First-principles data

Formula; Space group; Theory; Enthalpy of formation [eV/atom]
orthorhombic In2NiCuAg4; No. 25; MACE-MPA-0 (machine-learned potential); 0.0